Computed values

rev-vdW-DF2//r2SCAN+rVV10 gives the reaction La* + TMEDA(g) → La(TMEDA)* (TMEDA = tetramethylethylenediamine) at a top La atom (originally bonded to 9 F) on LaF₃(0001) slab (periodic surface cell, 1.33 nm² in area) (remark: not checked against measurements) a reaction energy ΔE for taking up the ligand of -1.15 eV.
rev-vdW-DF2 gives SiH₃CH₃ on Ni-terminated δ-Ni₂Si(100), indexed with b < a < c a smallest bond length between Si of the adsorbate and Ni of the surface of 2.36 angstrom, a smallest bond length between H of the adsorbate and Ni of the surface of 1.52 angstrom, a length of the C–H bond in the adsorbed state of 1.10 angstrom, a length of the C–Si bond in the adsorbed state of 1.88 angstrom and a maximum Si–H bond distance in the adsorbate of 1.80 angstrom.
rev-vdW-DF2 gives the reaction Si(CH3)(OH)* → CH3* + SiOH* on Ru(0001) (remark: this method missed its lab check) a forward activation barrier from the adsorbed reactant of 0.40 eV.
RPBE//rev-vdW-DF2 predicts that the reaction TaF* → Ta* + F* on N-terminated ε-TaN(10-11) has a forward activation barrier from the adsorbed reactant of 1.43 eV.
r2SCAN+rVV10 gives a free-standing (110) film of 8 cation layers cut from cubic (fluorite, Fm-3m) CeO2 (with 2 H2O taken up on each face per 42 Å² cell) (remark: not checked against measurements) a mean H₂O–cation bond distance for surface H₂O with 1 cation neighbour of 2.55 angstrom and a mean Bader charge of surface μ_1-H₂O of -0.01 e.
ωB97M-V//ωB97X-D3(BJ) predicts that gaseous Si(SiMe3)F3 (name: trifluoro(trimethylsilyl)silane) (remark: not checked against measurements; the ion is at best metastable; a dipole-bound anion wouldn't show in this basis) has an adiabatic electron affinity of -0.48 eV.
PBEsol gives Mg-Sn co-doped wurtzite AlN with 8.33% Mg and 8.33% Sn on the cation sites (stress-free, Al₄₀Mg₄Sn₄N₄₈ SQS supercell, one configuration, monodomain) (remark: not checked against measurements) a piezoelectric stress constant e33 of 1.69 C/m2, a piezoelectric stress constant e31 of -0.67 C/m2, a piezoelectric stress constant e15 of -0.38 C/m2 and an e31,f of -1.24 C/m2.
LDA + Kubo-Greenwood on PBEsol geometries gives randomly distributed Rh vacancies in rhodium silicide (Pnma) (Rh-site fraction 12%, overall site fraction 6.0/100, no phonons, direction-averaged) (remark: not checked against measurements; the true value may be far higher, owing to localization; the host has few or slow carriers, so it may be off severalfold) a residual electrical resistivity of 311 μΩ·cm and a concentration-normalised residual resistivity of the defects of 52 μΩ cm per % of sites.
r2SCAN-D4//ωB97X-D3(BJ) predicts that NF₂Cl → NF₂ + Cl (gas phase) (remark: not checked against measurements) has an energy required to break the bond at T = 0 K of 1.44 eV.
rev-vdW-DF2//r2SCAN+rVV10 predicts that the reaction Cl* + H* → HCl(g) (recombinative desorption) at the two atoms of one dimer (C-Cl and C-H) on otherwise H-covered diamond(001)-2×1 (slab model with a 1.01 nm² lateral cell) (remark: not checked against measurements) has an E_rxn to fully separated products of 3.03 eV.
CCSD(T)//ωB97X-D3(BJ) predicts that the gas-phase ion-pair formation e⁻ + NMe → N⁺ + CH3⁻ + e⁻ (remark: not checked against measurements) has a reaction threshold energy from thermochemistry at 0 K of 17.45 eV.
r2SCAN gives an O atom (bonded to 4 In; 3.52 Å from the defect) at an O vacancy (charge +2; the missing O was bonded to 4 In; nearest metals In at 2.1 Å, In at 2.2 Å, In at 2.3 Å, In at 2.7 Å and In at 3.5 Å) in amorphous In₂O₃ (remark: not checked against measurements; a learned potential made the glass; the structure isn't a minimum in HSE06; includes a lasting rearrangement of the glass; without the cell's charged background, about 0.2 eV higher per unit of positive charge; with the core hole its sign may differ) an initial-state contribution to the O 1s binding energy shift from the average over O atoms in the defect-free film of 0.60 eV and a defect-induced initial-state shift in the O 1s binding energy of the same atom of 0.30 eV.
scalar-relativistic r2SCAN gives an isolated Sn⁰–Pb⁰ atom pair (lowest state identified, spin-unrestricted SCF) a mean-square total spin ⟨S²⟩ at a distance of 1.5 Å of 0.00, a mean-square total spin ⟨S²⟩ at a distance of 1.6 Å of 0.00, a mean-square total spin ⟨S²⟩ at a distance of 1.8 Å of 0.00, a mean-square total spin ⟨S²⟩ at a distance of 2 Å of 0.00, a mean-square total spin ⟨S²⟩ at a distance of 2.2 Å of 2.01 and a mean-square total spin ⟨S²⟩ at a distance of 2.4 Å of 2.01.
r2SCAN+rVV10 gives a short-circuited WSi₂(001)/Hf₀.₅Zr₀.₅O₂(001)/WSi₂(001) capacitor with a ferroelectric Pca2_1 film and Si-terminated electrodes (8 cation planes thick, ordered alloy, tetragonal WSi2 strained to fit the film, abrupt single-domain model, polarization counted from cubic fluorite, polarized from bottom to top, with one O moved from the film's outermost layer into the electrode at the top interface, one per 53 Å², neutral cell) (remark: not checked against measurements) a number of electrons accepted from the defect by the atoms of the bottom electrode itself, from Bader charge analysis of 0.07, a Bader electron transfer from the defect to the top electrode atoms of -1.12, a Bader charge of the moved O of -1.65 e and a depth of the moved O past the electrode's first metal plane of 2.56 Å.
r2SCAN predicts that the nitrogen-on-oxygen substitutional defect in InGaZnO₄ (amorphous, low density, 5.24 g/cm³) (charge -1, as a nitride ion, with N bonded to Ga at 1.83 Å, Ga at 1.88 Å, Zn at 1.93 Å, Zn at 2.03 Å) (remark: a learned potential made the glass) has a harmonic frequency of the defect's highest localized mode with the host clamped of 784 cm-1 and a Bader effective charge of that N of -1.61 e.
PBEsol ΔSCF on r2SCAN+rVV10 geometries gives a C atom (bonded to H and 2 C; C-C 1.35 to 1.46 Å; the higher in binding energy of 2 such) of gaseous 1-methylcyclopentadiene (MeCpH) (isolated molecular species) a C 1s binding energy (referenced to the vacuum level, calibrated to one measured line) of 290.21 eV and a C 1s chemical shift referenced to the carbon atom bonded to 4 H in the free CH₄ molecule of -0.63 eV.
HSE06 gives a-InGaZnO (In:Ga:Zn = 10:1:1) with one O atom replaced by N (fourfold oxygen site, In–O bonds of 2.15, 2.15, 2.21 and 2.21 Å before substitution, εF at the CBM, ½N₂ and ½O₂ as references) (remark: a learned potential made the glass; not checked against measurements, and a related check on crystals missed; a single hole may be bound too weakly; one site in one model) a formation energy at charge 0 of 4.97 eV.
r2SCAN + Landauer transport gives interstitial N at the (211) twin boundary in θ-CuAl2 (number of solute atoms per unit GB area = 2.71 nm⁻²) (remark: this method missed its lab check on pure metals' clean boundaries; may include another fault beside the boundary; may not be converged) a solute contribution to the specific grain boundary resistance of 0.117 fΩ m², a RA of 1.03 fΩ m², a R̄ of 49.5 % and a G/A (Landauer) of 0.4801 ×10¹⁵ S/m².
harmonic transition-state theory on optB88-vdW//rev-vdW-DF2 predicts that Ir(CH₂CHCHCH₂)* → Ir(CH₂CHCCH₂)* + H* on Ir(211) (remark: the same calculation in rev-vdW-DF2 missed its lab check on barriers) has a 200 °C forward rate constant, log10(k/s⁻¹) of 4.7, a 300 °C forward rate constant, log10(k/s⁻¹) of 6.0, a 400 °C forward rate constant, log10(k/s⁻¹) of 7.0 and a common logarithm of the rate constant of the back reaction in s⁻¹ per site, at 300 °C and unit coverages of 7.2.
TASK gives a regular Si-Si bond near the interface of Si4O5N2 on Si(001) (1.0 Å into the Si from interface 1) (remark: one site in one model; one charge is only metastable; the same calculation in HSE06 missed its lab check) an E(+2/0) − EV, with EV of Si of -1.04 eV.
transition-state theory on r2SCAN+rVV10 predicts that MoCl5 adsorbed on a full inhibitor layer of dichlorodimethylsilane (bound by SiMe2Cl2 + H* → SiC2H6Cl* + HCl; 2.8 per nm²) on a-SiO₂ (4.1 OH/nm²) (1.45 nm² supercell, gas pressure 10 Pa) (remark: not checked against measurements; one patch of a glass that a learned potential made; the slab has a lower form; with estimated vibrations) has a log10 of the equilibrium fractional coverage by the intact molecule at 400 °C, ignoring reactions of -9.7.
r2SCAN gives Si replacing Ru at the Σ9 (221) symmetric tilt boundary about [11̄0] in CsCl-type RuAl (solute concentration at the boundary of 1 atom/0.80 nm²) (remark: not checked against measurements) an E_seg at the most stable segregation site, relative to a substitutional site in bulk RuAl (negative if bound) of -1.47 eV.
rev-vdW-DF2 gives CH₃N(CH)CH₃* → CH₃N(CH)CH₂* + H* on Cu(111) (remark: not checked against measurements) a ΔrE for separately adsorbed species of 0.49 eV.
PBEsol + transition-state theory with r2SCAN vibrations gives Ca on Al's site paired with one Al vacancy in Al2Ca (Fd-3m) (remark: the same calculation in r2SCAN missed its lab check on diffusion in compounds) a log10 of the defect diffusion coefficient in cm²/s at 300 °C of -12.4.